According to MGGAC, Pd10Au2In3Bi in No. 47 (remark: doubtful) has a DOS within ~0.4 eV of EF of 0.282 states/eV per atom.

According to HSE, a Ge atom occupying an In lattice site (Ge_In) in Ag3In in No. 12 (substitution level 1/8) has a DOS within ~0.4 eV of EF of 0.270 states/eV per atom.

At the r²SCAN+D4+SOC level, In4Ga2SbP5 in C2/m shows a DOS within ~0.4 eV of EF of 0.407 states/eV per atom.

At the HSE level, a neutral Ga vacancy (V_Ga) (5-fold site) in Hf3Cu6Ga5 in No. 12 (cell size N_atoms = 28) shows a DOS within ~0.4 eV of EF of 0.342 states/eV per atom.